Calculated properties

With DFT (r2SCAN), we obtain for cubic IrIn4 in Im-3m (in the CoIn4 lattice) a mean distance to the nearest neighbour of 2.653 Å and a mean distance from the Ir site to its 8 nearest neighbours of 2.653 Å. Calculations on rhombohedral PbHfS3 in R-3 (in the BaHfS3 lattice) with hybrid DFT (HSE06) yield a mean distance to the nearest neighbour of 2.622 Å and a mean distance from the Pb site to its 6 nearest neighbours of 3.067 Å. With DFT (r2SCAN), we obtain for tetragonal TiAu4 in I4/m (+1.5% [100] uniaxial strain, lateral dimensions fixed) a mean distance to the nearest neighbour of 2.815 Å, a shortest distance from Ti to its first shell of neighbours of 2.846 Å and a longest distance from Ti to its first shell of neighbours of 2.946 Å. With r²SCAN+rVV10, we obtain for HfPtS3Te in P3m1 (+4.5% uniaxial strain along [0001], other dimensions held) a mean distance to the nearest neighbour of 2.533 Å, a shortest distance from Hf to its first shell of neighbours of 2.548 Å and a longest distance from Hf to its first shell of neighbours of 2.565 Å. With DFT (r2SCAN), we obtain for cubic RhPt3 in Pm-3m ((001)-plane biaxial strain: +2.4%, cell clamped out of plane) a mean distance to the nearest neighbour of 2.795 Å, a shortest distance from Pt to its first shell of neighbours of 2.795 Å and a longest distance from Pt to its first shell of neighbours of 2.828 Å. Calculations on hexagonal ordered GaTe0.5Se0.5 in P6_3mc ((0001)-plane biaxial strain: +1.6%, cell clamped out of plane) with r²SCAN+D3(BJ) yield a mean distance to the nearest neighbour of 2.508 Å, a shortest distance from Te to its first shell of neighbours of 2.637 Å and a longest distance from Te to its first shell of neighbours of 2.637 Å. With DFT (r2SCAN), we obtain for hexagonal Hf2AlC in P6_3/mmc (in the Ta2AlC lattice) a mean distance to the nearest neighbour of 2.345 Å and a mean distance from the Hf site to its 3 nearest neighbours of 2.180 Å. Calculations on cubic MgMo5Se8 in F-43m (in the MgCr5Se8 lattice) with DFT (PBEsol) yield a mean distance to the nearest neighbour of 2.427 Å and a mean distance from the Mo site to its first shell of neighbours of 2.540 Å. Calculations on rhombohedral MgTi2TaO6 in R3 ((0001)-plane biaxial strain: +1.6%, cell clamped out of plane) with DFT (r2SCAN) yield a mean distance to the nearest neighbour of 2.031 Å, a shortest distance from O to its first shell of neighbours of 1.993 Å and a longest distance from O to its first shell of neighbours of 2.176 Å. With DFT (r2SCAN), we obtain for orthorhombic In6AlPSb6 in Imm2 (in the Ga6AlPSb6 lattice) a mean distance to the nearest neighbour of 2.569 Å and a mean distance from the In site to its 4 nearest neighbours of 2.651 Å. Calculations on orthorhombic Ru3Co in Immm (in the Fe3Co lattice) with DFT (r2SCAN) yield a mean distance to the nearest neighbour of 2.373 Å and a mean distance from the Ru site to its 8 nearest neighbours of 2.490 Å. With DFT (PBEsol), we obtain for trigonal Mg2TiO4 in P-3m1 (in the Mg2SiO4 lattice) a mean distance to the nearest neighbour of 1.851 Å and a mean distance from the Ti site to its 4 nearest neighbours of 1.801 Å. Calculations on AlIn2Sb3 in Imm2 (+2% uniaxial strain along [100], other dimensions held) with DFT (r2SCAN) yield a mean distance to the nearest neighbour of 2.922 Å, a shortest distance from Al to its first shell of neighbours of 2.806 Å and a longest distance from Al to its first shell of neighbours of 3.727 Å. Calculations on orthorhombic GeS in Pnma (+5.4% shear strain between [100] and [010]) with r²SCAN+rVV10 yield a mean distance to the nearest neighbour of 2.422 Å, a shortest distance from S to its first shell of neighbours of 2.422 Å and a longest distance from S to its first shell of neighbours of 2.433 Å. With DFT (PBEsol), we obtain for Eu2Co3RuSi4 in C222 (+3% uniaxial strain along [010], other dimensions held) a mean distance to the nearest neighbour of 2.432 Å, a shortest distance from Ru to its first shell of neighbours of 2.328 Å and a longest distance from Ru to its first shell of neighbours of 2.328 Å. With DFT (r2SCAN), we obtain for tetragonal Fe3CoPd2Ni6 in P4mm ((110)-plane biaxial strain: +1.5%, cell clamped out of plane) a mean distance to the nearest neighbour of 2.516 Å, a shortest distance from Pd to its first shell of neighbours of 2.565 Å and a longest distance from Pd to its first shell of neighbours of 2.705 Å.